* CaFeSiO4 (Imma): r2SCAN+U density 4.05 g/cm³ [experiment: CaFeSiO4 (kirschsteinite, olivine type, Pnma): density 3.56 g/cm³ (synthetic, from X-ray cell)]
* Nb6O13 (C2/m, no. 12): r²SCAN density 4.90 g/cm³, energy above competing phases 32 meV/atom, cohesive energy 6.77 eV/atom, states at Fermi level 0.35 per eV per atom
* Ac2O2Se (P-3m1, no. 164): GGA-PBE density 8.06 g/cm³, energy above competing phases -107 meV/atom, cohesive energy 6.28 eV/atom
* Ba2Cu2ThO6 (I4/mmm, no. 139): r²SCAN density 7.56 g/cm³, energy above competing phases 74 meV/atom, cohesive energy 5.59 eV/atom, states at Fermi level 0.13 per eV per atom
* ThOCl2 (P6_3/mmc, no. 194): rev-vdW-DF2 density 5.83 g/cm³, energy above competing phases 31 meV/atom
* FeScO2(OH)2 (Fdd2, no. 43): r²SCAN density 3.90 g/cm³, energy above competing phases 47 meV/atom, cohesive energy 5.18 eV/atom
* LiPN2 (Pna21): r²SCAN density 2.94 g/cm³, cohesive energy 4.60 eV/atom
* EuBCO (Ba2EuCu3O7): r²SCAN density 6.96 g/cm³, energy above competing phases -2 meV/atom, cohesive energy 4.84 eV/atom, states at Fermi level 0.22 per eV per atom
* H2Cl2O5 (P1): r²SCAN density 1.93 g/cm³, energy above competing phases 179 meV/atom, cohesive energy 2.59 eV/atom
* KRh2Sb2 (I4/mmm, no. 139): r²SCAN density 6.43 g/cm³, energy above competing phases -53 meV/atom, cohesive energy 3.92 eV/atom, states at Fermi level 0.34 per eV per atom
* Li2MoO4 (Fd-3m): r²SCAN density 3.88 g/cm³, energy above competing phases 15 meV/atom, cohesive energy 5.19 eV/atom [experiment: Li2MoO4 (R-3): density 3.03 g/cm³ (single crystal)]
* SrMn4As2Te2 (I4/mmm, no. 139): r2SCAN+rVV10 density 5.39 g/cm³, energy above competing phases 54 meV/atom, cohesive energy 3.74 eV/atom
* Sc3NiSi3 (C2/m, no. 12): r²SCAN density 3.95 g/cm³, energy above competing phases -1 meV/atom, cohesive energy 5.28 eV/atom, states at Fermi level 0.47 per eV per atom
* Zr6Ti7B16 (P-3m1): r²SCAN density 5.41 g/cm³, energy above competing phases 42 meV/atom, cohesive energy 6.61 eV/atom, states at Fermi level 0.34 per eV per atom
* La2Fe2Co12Zn3 (R32, no. 155): r²SCAN density 8.22 g/cm³, energy above competing phases 125 meV/atom, cohesive energy 4.14 eV/atom, states at Fermi level 0.81 per eV per atom
* LiBaBi (Pnma, no. 62): GGA-PBE density 5.98 g/cm³, cohesive energy 2.87 eV/atom